{"formula": "Rh₃AsP", "sg": "I2₁2₁2₁, orthorhombic", "xc": "PBEsol+DMFT", "largest lasting moment of a d shell in the paramagnet [μB]": 0.072, "largest instantaneous moment of a d shell [μB]": 1.181, "mass enhancement of the quasiparticles": 1.104}